First-principles data

According to DFT (PBEsol), MgAg2Zn3 (P6/mmm) has a C33 of 181.0 GPa, a C44 of 36.28 GPa, a direction-averaged Drude plasma frequency of 6.790 eV, a bare in-plane plasma frequency ω_p,ab of 6.423 eV, a Drude plasma frequency for light polarized along c of 7.470 eV and a direction-averaged resistivity scaling figure of merit (ρ_0λ) of 11.20 10⁻¹⁶ Ω m².